Computed values

When FeRh5Zn2 (No. 139) is calculated with r²SCAN, the avg. Bader charge (Fe) is 0.80 e, the avg. Bader charge (Rh) is -0.32 e and the avg. Bader charge (Zn) is 0.40 e. When Mg3Rh (No. 185) is calculated with r²SCAN, the avg. Bader charge (Mg) is 1.44 e and the avg. Bader charge (Rh) is -4.32 e. When ScTiRhPt (No. 216) is calculated with r²SCAN, the avg. Bader charge (Sc) is 1.63 e, the avg. Bader charge (Ti) is 1.50 e, the avg. Bader charge (Rh) is -1.31 e and the avg. Bader charge (Pt) is -1.82 e. We ran r²SCAN on SrPtZnGe2 (No. 119) and found that its avg. Bader charge (Sr) is 1.39 e, its avg. Bader charge (Pt) is -1.04 e, its avg. Bader charge (Zn) is 0.28 e and its avg. Bader charge (Ge) is -0.32 e. We ran r²SCAN on GeIrTe (P21) and found that its avg. Bader charge (Ge) is 0.48 e, its avg. Bader charge (Ir) is -0.62 e and its avg. Bader charge (Te) is 0.14 e. When ZnIn4Ga3 (No. 12) is calculated with r²SCAN, the avg. Bader charge (Zn) is 0.05 e, the avg. Bader charge (In) is 0.13 e and the avg. Bader charge (Ga) is -0.19 e. When La11Co5In (C2/m) is calculated with r²SCAN, the avg. Bader charge (La) is 0.87 e, the avg. Bader charge (Co) is -1.57 e and the avg. Bader charge (In) is -1.68 e. When ScAuGe (No. 62) is calculated with r²SCAN, the avg. Bader charge (Sc) is 1.59 e, the avg. Bader charge (Au) is -0.94 e and the avg. Bader charge (Ge) is -0.65 e. When Te2O5 (P21) is calculated with r²SCAN, the avg. Bader charge (Te) is 3.00 e and the avg. Bader charge (O) is -1.20 e. When Ti4CoCu (No. 123) is calculated with r²SCAN, the avg. Bader charge (Ti) is 0.66 e, the avg. Bader charge (Co) is -1.47 e and the avg. Bader charge (Cu) is -1.15 e. We ran r²SCAN on Sc3Hf2Sb3 (No. 193) and found that its avg. Bader charge (Sc) is 1.32 e, its avg. Bader charge (Hf) is 0.91 e and its avg. Bader charge (Sb) is -1.93 e. When Tl2Fe2Br7 (No. 8) is calculated with r2SCAN+U+rVV10, the avg. Bader charge (Tl) is 0.73 e, the avg. Bader charge (Fe) is 1.28 e and the avg. Bader charge (Br) is -0.57 e. When In5Bi6 (No. 71) is calculated with r2SCAN+rVV10, the avg. Bader charge (In) is 0.16 e and the avg. Bader charge (Bi) is -0.13 e. When BaZnSn2S6 (C2/c) is calculated with r2SCAN+rVV10, the avg. Bader charge (Ba) is 1.55 e, the avg. Bader charge (Zn) is 0.96 e, the avg. Bader charge (Sn) is 1.64 e and the avg. Bader charge (S) is -0.96 e. When La3BeInS7 (No. 173) is calculated with r²SCAN, the avg. Bader charge (La) is 1.95 e, the avg. Bader charge (Be) is 1.68 e, the avg. Bader charge (In) is 1.37 e and the avg. Bader charge (S) is -1.27 e. We ran r2SCAN+U on Zn2MnF6 (No. 146) and found that its avg. Bader charge (Zn) is 1.52 e, its avg. Bader charge (Mn) is 1.66 e and its avg. Bader charge (F) is -0.78 e. We ran r2SCAN+rVV10 on C4H6N4O4 (P-1) and found that its avg. Bader charge (C) is 0.93 e, its avg. Bader charge (H) is 0.40 e, its avg. Bader charge (O) is -0.74 e and its avg. Bader charge (N) is -0.78 e. We ran r²SCAN on NiIrCu2 (P4mm) and found that its avg. Bader charge (Ni) is 0.16 e, its avg. Bader charge (Ir) is -0.32 e and its avg. Bader charge (Cu) is 0.08 e. When Sc3Pd2PtIn3 (P-62m) is calculated with r²SCAN, the avg. Bader charge (Sc) is 1.59 e, the avg. Bader charge (Pd) is -1.53 e, the avg. Bader charge (Pt) is -1.56 e and the avg. Bader charge (In) is -0.05 e. We ran r²SCAN on wilkmanite (Ni3Se4) and found that its avg. Bader charge (Ni) is 0.54 e and its avg. Bader charge (Se) is -0.41 e. When SrEuH2Br2 (P4mm) is calculated with r²SCAN, the avg. Bader charge (Sr) is 1.55 e, the avg. Bader charge (Eu) is 1.49 e, the avg. Bader charge (H) is -0.72 e and the avg. Bader charge (Br) is -0.80 e. We ran r²SCAN on Ca3Cu6Zn2 (No. 229) and found that its avg. Bader charge (Ca) is 1.29 e, its avg. Bader charge (Cu) is -0.47 e and its avg. Bader charge (Zn) is -0.39 e. We ran r2SCAN+rVV10 on FrBrCl (No. 139) and found that its avg. Bader charge (Fr) is 0.87 e, its avg. Bader charge (Br) is -0.16 e and its avg. Bader charge (Cl) is -0.71 e. When CaLa3Se4 (Pm-3m) is calculated with r2SCAN+rVV10, the avg. Bader charge (Ca) is 1.45 e, the avg. Bader charge (La) is 1.56 e and the avg. Bader charge (Se) is -1.53 e. When BaCa7Mg5 (No. 44) is calculated with r²SCAN, the avg. Bader charge (Ba) is 0.95 e, the avg. Bader charge (Ca) is 0.95 e and the avg. Bader charge (Mg) is -1.51 e. We ran r2SCAN+U on Cr2SnTeO8 (No. 65) and found that its avg. Bader charge (Cr) is 1.94 e, its avg. Bader charge (Sn) is 2.61 e, its avg. Bader charge (Te) is 3.46 e and its avg. Bader charge (O) is -1.25 e. When Ac(OH)3 (No. 176) is calculated with r²SCAN, the avg. Bader charge (Ac) is 2.38 e, the avg. Bader charge (O) is -1.33 e and the avg. Bader charge (H) is 0.54 e. We ran r2SCAN+rVV10 on C12H20ClN5 (No. 2) and found that its avg. Bader charge (C) is 0.51 e, its avg. Bader charge (H) is 0.03 e, its avg. Bader charge (N) is -1.28 e and its avg. Bader charge (Cl) is -0.25 e. We ran r²SCAN on PtVO4 (I41md) and found that its avg. Bader charge (Pt) is 1.74 e, its avg. Bader charge (V) is 2.21 e and its avg. Bader charge (O) is -0.99 e. When PdAu5Zn4 (No. 123) is calculated with r²SCAN, the avg. Bader charge (Pd) is 0.02 e, the avg. Bader charge (Au) is -0.52 e and the avg. Bader charge (Zn) is 0.64 e. We ran r²SCAN on Cu4Zn3Ga (P4/mmm) and found that its avg. Bader charge (Cu) is -0.18 e, its avg. Bader charge (Zn) is 0.19 e and its avg. Bader charge (Ga) is 0.14 e. We ran r²SCAN on CaAgIn (No. 189) and found that its avg. Bader charge (Ca) is 1.37 e, its avg. Bader charge (Ag) is -1.01 e and its avg. Bader charge (In) is -0.36 e.